{"compound": "Ni3B (trinickel boride)", "space_group": "R-3c, No. 167", "system": "keeping the Ni3C lattice", "method": "r²SCAN", "mean distance to the nearest neighbour [Å]": 1.899, "mean distance from the B site to its 6 nearest neighbours [Å]": 1.899}
{"compound": "V3Cu", "space_group": "Cmmm", "system": "on the lattice of V3Pd", "method": "r²SCAN", "mean distance to the nearest neighbour [Å]": 2.563, "mean distance from the Cu site to its 8 nearest neighbours [Å]": 2.622}
{"compound": "GeP (germanium monophosphide)", "space_group": "P-3m1, No. 164", "system": "keeping the SiP lattice", "method": "r2SCAN+rVV10", "mean distance to the nearest neighbour [Å]": 2.305, "mean distance from the Ge site to its 4 nearest neighbours [Å]": 2.339}
{"compound": "Bi4YLa3", "space_group": "Cmmm, No. 65", "system": "strained +4.5% in shear between [100] and [001]", "method": "r²SCAN", "mean distance to the nearest neighbour [Å]": 3.203, "shortest distance from La to its first shell of neighbours [Å]": 3.217, "longest distance from La to its first shell of neighbours [Å]": 3.418}